formula & space group & system & method & remark & formation energy [eV] \\
\hline
Na2O2Sr & P-3m1 & neutral vacancy on the Sr sublattice (V_Sr), pure-element reservoirs, 45-atom supercell & MACE-MPA-0 (machine-learned potential) & - & 5.76 \\
Ag3PtF7 & Cm & neutral Li interstitial, 33-atom cell, from the pure elements & TM & doubtful: it includes the strain energy of another functional's geometry & -2.39 \\
AlTi7 & Fm-3m & neutral vacancy on the Al sublattice (V_Al), 32-atom supercell, Al-rich conditions & PET-OMat-S (machine-learned potential) & - & 3.02 \\
AgIn3IrPtY3 & P3 & neutral Ag-on-In antisite defect (Ag_In), pure-element reservoirs, 27-atom supercell & SevenNet-0 (machine-learned potential) & - & 0.44 \\